Calculated properties

Calculations on Si_Ge in tetragonal ScNi₉Ge₂ [P4/mmm, #123] (1 in 8) with GGA-PBEsol yield a density of states within about 0.4 eV of the Fermi level of 0.790 states/eV per atom. With LDA, we obtain for Ge_Si in tetragonal U₃Si (25% Ge) a density of states within about 0.4 eV of the Fermi level of 2.339 states/eV per atom. Calculations on Sn substituting for Al in AlBiS2 [C2/m] (1 in 8) with HISS yield a density of states within about 0.4 eV of the Fermi level of 0.078 states/eV per atom. With r²SCAN, we obtain for tetragonal Ir₃Co₄ [I4/mmm, #139] a density of states within about 0.4 eV of the Fermi level of 1.063 states/eV per atom, a spin polarisation near the Fermi level of -43.85 % and a largest spin moment on one atom of 2.112 μB. Calculations on tetragonal ScPtAu [I4mm, #107] with r2SCAN+D3(BJ) yield a density of states within about 0.4 eV of the Fermi level of 0.436 states/eV per atom. With r²SCAN, we obtain for Li_Cu in güggenite (MgCu₂O₃) (1 in 16) a density of states within about 0.4 eV of the Fermi level of 0.330 states/eV per atom. With r2SCAN+SOC, we obtain for orthorhombic Sc₅Co₂Te [Fmmm, #69] a density of states within about 0.4 eV of the Fermi level of 0.875 states/eV per atom. With HSE, we obtain for tetragonal RuO₂ [P4₂/mnm, #136] a density of states within about 0.4 eV of the Fermi level of 0.237 states/eV per atom. Calculations on Sb_Si (site 3 of 5) in orthorhombic VCoNi₃Si₇ [Amm2, #38] (1 in 14) with HSE yield a density of states within about 0.4 eV of the Fermi level of 0.291 states/eV per atom. With HISS, we obtain for TiV8Mo3 [P3m1] a density of states within about 0.4 eV of the Fermi level of 0.393 states/eV per atom. Calculations on Bi_Si (site 2 of 2) in tetragonal MoSi₇C₈ [I4̄m2, #119] (1 in 14) with HSE yield a density of states within about 0.4 eV of the Fermi level of 0.123 states/eV per atom, a spin polarisation near the Fermi level of 18.70 %, a net spin moment of the cell of 4.337 μB and a largest spin moment on one atom of 1.201 μB. Calculations on Zn_Si in tetragonal Ir₃Si [I4/mcm, #140] (1 in 8) with rev-vdW-DF2 yield a density of states within about 0.4 eV of the Fermi level of 0.694 states/eV per atom. Calculations on In_Al⁰ (site 1 of 4) in triclinic In₂Al₄N₃P₃ [P1, #1] (24-atom cell) with r²SCAN yield a density of states within about 0.4 eV of the Fermi level of 0.089 states/eV per atom. With GGA-PBEsol, we obtain for S substituting for C in Ta4NbC4 [I4/m] (1 in 16) a density of states within about 0.4 eV of the Fermi level of 0.355 states/eV per atom. Calculations on trigonal Ti₆Pb₂O [P3̄m1, #164] with r2SCAN-L yield a density of states within about 0.4 eV of the Fermi level of 1.023 states/eV per atom. Calculations on monoclinic ZrNbVGe₆ [P2, #3] with HSE12s yield a density of states within about 0.4 eV of the Fermi level of 0.263 states/eV per atom and an energy of mixing from Zr2VGe6 and Nb2VGe6 in the C222 structure of -4.742 meV/atom. With r²SCAN, we obtain for Mo_V (site 1 of 2) in monoclinic HfTi₅V₂N₄ [Pm, #6] (25% Mo) a density of states within about 0.4 eV of the Fermi level of 0.523 states/eV per atom. Calculations on monoclinic Y₄CuSeS₂ [P2/m, #10] with GGA-PBEsol yield a density of states within about 0.4 eV of the Fermi level of 0.518 states/eV per atom. With HSE12, we obtain for Ge_In in cubic Pd₃In [Pm3̄m, #221] (1 in 8) a density of states within about 0.4 eV of the Fermi level of 0.419 states/eV per atom. With r²SCAN, we obtain for tetragonal TaTi₂Mo₅ [P4₂/mmc, #131] a density of states within about 0.4 eV of the Fermi level of 1.001 states/eV per atom. Calculations on In substituting for Al in TiCu3Al2 [P63/mmc] (1 in 12) with HSE yield a density of states within about 0.4 eV of the Fermi level of 0.367 states/eV per atom. Calculations on a neutral C interstitial in Ba2Al7Ge [P-4m2] (40-atom cell) with GGA-PBEsol yield a density of states within about 0.4 eV of the Fermi level of 0.300 states/eV per atom. Calculations on Pb_Ti in cubic Ba₂TiNbO₆ [Fm3̄m, #225] (1 in 4) with GGA-PBEsol yield a density of states within about 0.4 eV of the Fermi level of 0.122 states/eV per atom. With GGA-PBEsol, we obtain for V_Zn⁰ (site 3 of 3) in tetragonal Sr₂Zn₄AlGe₃ [P4̄m2, #115] (30-atom cell) (remark: doubtful) a density of states within about 0.4 eV of the Fermi level of 0.271 states/eV per atom.